First-principles data

When the point defect Ti$_\text{Y}$ in orthorhombic YF$_{3}$ (space group Pnma) is calculated with HSE06 (remark: further charges may be stable), the emission bandwidth at 300 K for electron capture by a center of charge +1 is 0.88 eV. We ran r²SCAN with HSE06 band edges on the point defect Al$_\text{Ge}$ in BaGeOF$_{4}$ (space group Pbcm) (remark: further charges may be stable) and found that its emission bandwidth at 300 K for electron capture by a center of charge 0 is 0.78 eV. When the point defect Mg$_\text{Al}$ in AlYBa$_{2}$Se$_{5}$ (space group P$\bar{1}$) is calculated with r²SCAN+rVV10 with HSE06 band edges (remark: further charges may be stable), the emission bandwidth at 300 K for electron capture by a center of charge 0 is 0.45 eV. We ran r²SCAN with HSE06 band edges on the point defect H$_\text{i}$ in Ti$_{7}$LiCs$_{3}$O$_{16}$ (space group P1) and found that its PL band width W(300 K) for hole capture by the 0 state is 0.67 eV. We ran r²SCAN+rVV10 with HSE06 band edges on the point defect Cl$_\text{S}$ in PaRbS$_{3}$ (space group Pm$\bar{3}$m) and found that its PL band width W(300 K) for hole capture by the 0 state is 0.30 eV. When the point defect F$_\text{Te}$ in ordered Cd$_{0.875}$Zn$_{0.125}$Te (space group F$\bar{4}$3m) (16e Wyckoff site, (x, y, z) = (0.38, 0.38, 0.38)) is calculated with r²SCAN+rVV10 with HSE06 band edges, the emission bandwidth at 300 K for electron capture by a center of charge 0 is 0.39 eV. We ran r²SCAN with HSE06 band edges on interstitial O in Ba8Al10O5(BO3)12 (space group P-1) and found that its PL band width W(300 K) for hole capture by the -2 state is 0.70 eV. We ran r²SCAN with HSE06 band edges on the point defect Ho$_\text{Ca}$ in V$_{2}$ZrCaO$_{8}$ (space group I$\bar{4}$m2) (remark: further charges may be stable) and found that its PL band width W(300 K) for hole capture by the 0 state is 0.72 eV. We ran r²SCAN with HSE06 band edges on the point defect Mo$_\text{As}$ in Zn$_{2}$As$_{2}$O$_{7}$ (space group C2/c) (crystallographic site 8f, atomic coordinates (0.07, 0.48, 0.87)) and found that its PL band width W(300 K) for hole capture by the 0 state is 0.68 eV. We ran HSE06 on the point defect Li$_\text{Zn}$ in ordered Mg$_{0.5}$Zn$_{0.5}$O (space group Pmc2$_{1}$) (remark: further charges may be stable) and found that its emission bandwidth at 300 K for electron capture by a center of charge 0 is 0.66 eV. We ran r²SCAN with HSE06 band edges on the point defect Tl$_\text{Pb}$ in Pb$_{5}$O$_{8}$S (space group P2$_{1}$/c) (4e Wyckoff site, (x, y, z) = (0.38, 0.06, 0.62)) and found that its emission bandwidth at 300 K for electron capture by a center of charge 0 is 0.58 eV. We ran r²SCAN with HSE06 band edges on the point defect F$_\text{i}$ in cubic perovskite CaCsF$_{3}$ and found that its emission bandwidth at 300 K for electron capture by a center of charge 0 is 0.97 eV. We ran r²SCAN+rVV10 with HSE06 band edges on the point defect Ba$_\text{i}$ in ThBaBr$_{6}$ (space group Pmma) (remark: further charges may be stable) and found that its PL band width W(300 K) for hole capture by the +1 state is 0.41 eV. When the point defect V$_\text{F}$ in AlSr$_{2}$BaO$_{4}$F (space group I4/mcm) is calculated with r²SCAN with HSE06 band edges, the PL band width W(300 K) for hole capture by the 0 state is 0.57 eV. We ran HSE06 on the point defect B$_\text{Si}$ in 6H-SiC (Wyck. 2b, frac. coords. 1/3 2/3 0.17) (remark: further charges may be stable) and found that its emission bandwidth at 300 K for electron capture by a center of charge 0 is 0.69 eV. We ran r²SCAN with HSE06 band edges on interstitial H in Y2Mo3O12 (space group Pba2) and found that its PL band width W(300 K) for hole capture by the 0 state is 0.75 eV. We ran DD-RSH-CAM on the point defect Li$_\text{Zn}$ in orthorhombic ZnSiN$_{2}$ (space group Pna2$_{1}$) (remark: further charges may be stable) and found that its emission bandwidth at 300 K for electron capture by a center of charge 0 is 0.68 eV. We ran r²SCAN with HSE06 band edges on interstitial H in 8H-ZnS (space group P63mc) and found that its PL band width W(300 K) for hole capture by the -1 state is 0.48 eV. We ran r²SCAN with HSE06 band edges on Mg on In's site in In6TeO12 (space group R-3) and found that its emission bandwidth at 300 K for electron capture by a center of charge 0 is 0.60 eV. We ran r²SCAN with HSE06 band edges on the point defect Li$_\text{Zn}$ in RhZnF$_{5}$ (space group C2/c) (remark: further charges may be stable) and found that its emission bandwidth at 300 K for electron capture by a center of charge 0 is 0.61 eV. We ran r²SCAN with HSE06 band edges on the point defect K$_\text{Ba}$ in SrBa$_{5}$O$_{6}$ (space group C2/m) (4g (0, 0.34, 0)) (remark: further charges may be stable) and found that its emission bandwidth at 300 K for electron capture by a center of charge 0 is 0.47 eV. We ran r²SCAN with HSE06 band edges on the point defect Mg$_\text{Hf}$ in Hf$_{2}$MgO$_{5}$ (space group Cmcm) (remark: further charges may be stable) and found that its emission bandwidth at 300 K for electron capture by a center of charge -1 is 0.74 eV. When S on O's site in α-PbO2-type GeO2 (space group Pbcn) is calculated with r²SCAN with HSE06 band edges (remark: further charges may be stable), the PL band width W(300 K) for hole capture by the 0 state is 0.61 eV. When the point defect Y$_\text{Sr}$ in TaMgLaSrO$_{6}$ (space group Pc) is calculated with r²SCAN with HSE06 band edges (remark: further charges may be stable), the PL band width W(300 K) for hole capture by the 0 state is 0.68 eV. When Li on Zn's site in SrZnO2 (space group Pnma) is calculated with DD-RSH-CAM (remark: further charges may be stable), the emission bandwidth at 300 K for electron capture by a center of charge 0 is 0.71 eV. When C on As's site in Ti2Ir2BiAs (space group Pm) (site 1a at 0.99 0 0.51) is calculated with r²SCAN with HSE06 band edges (remark: further charges may be stable), the emission bandwidth at 300 K for electron capture by a center of charge 0 is 0.32 eV. When substitutional vanadium on the Ti site in TiSe$_{2}$O$_{6}$ (space group P2$_{1}$/c) is calculated with r²SCAN with HSE06 band edges, the emission bandwidth at 300 K for electron capture by a center of charge +1 is 0.62 eV. We ran r²SCAN with HSE06 band edges on the point defect V$_\text{O}$ in La$_{2}$O$_{2}$Se (space group P$\bar{3}$m1) (remark: further charges may be stable) and found that its emission bandwidth at 300 K for electron capture by a center of charge +2 is 0.44 eV. We ran HSE06 on Se vacancy in cristobalite-like GeSe2 (space group I-42d) and found that its PL band width W(300 K) for hole capture by the -1 state is 0.39 eV. We ran r²SCAN+rVV10 with HSE06 band edges on Se vacancy in TeSe3O (space group P1) (site 1a at 0.12 0.56 0.36) (remark: further charges may be stable; From another starting structure this defect rearranged the whole cell, so a lower form exists, its energies are upper limits, and its levels may be wrong) and found that its emission bandwidth at 300 K for electron capture by a center of charge +2 is 0.51 eV. When the point defect Mg$_\text{Lu}$ in zircon-type VLuO$_{4}$ is calculated with r²SCAN with HSE06 band edges (remark: further charges may be stable), the emission bandwidth at 300 K for electron capture by a center of charge 0 is 0.56 eV. We ran r²SCAN with HSE06 band edges on the point defect Si$_\text{N}$ in β-Si$_{3}$N$_{4}$ (Wyckoff 2c, x = 1/3, y = 2/3, z = 0.25) (remark: further charges may be stable) and found that its PL band width W(300 K) for hole capture by the -1 state is 0.61 eV.